Simulation summary

Within r²SCAN+U+rVV10, AuVCl6 (Cmcm, No. 63) is found to have a net magnetic moment μ of 0.0 Bohr magnetons per atom.

Within r²SCAN+U, Cu3Al2CrO6 (C2/m) is found to have a density of 5.30 g/cm3 and a decomposition energy (negative if stable) of 6 meV/atom.